First-principles data

At the transition-state theory on optB88-vdW//r2SCAN+rVV10 level, the reaction [C2H2N3]* + HfCl4 → Cl* + [C2H2N3]HfCl3 at a full inhibitor layer of 1,2,4-triazole (bound by triazole + NH2* → C2H2N3* + NH3; 3.4 per nm²), less one molecule per cell, on amorphous Si3N4 surface with 4.3 NH2 nm⁻² and 4.3 NH nm⁻² (supercell area 1.16 nm², p_gas = 10 Pa) (remark: not checked against measurements; from a constrained structure, not a true saddle; its edge-sharing tetrahedra may be unusually reactive; one patch of a glass that a learned potential made; the slab has a lower form; with estimated vibrations) shows an Arrhenius parameter E_a for the rate constant from the adsorbed state at 250 °C of 2.28 eV, a base-10 logarithm of the unimolecular rate constant from the adsorbed state in s⁻¹ at 250 °C of -8.9, a log10(k_rev/s⁻¹) at 250 °C of 3.7 and a base-10 logarithm of the reactive sticking coefficient, 250 °C of -6.4.